Task: estimate the GGA-PBEsol result for NiVO4 (space group C2/m) (+1.5% uniaxial strain along [010]) (remark: doubtful).
Answer: atomic volume 10.7 Å³ per atom

Q: What does r²SCAN give for WSnY4S2 (space group P2/m)?
A: The atomic volume is 23.8 Å³ per atom.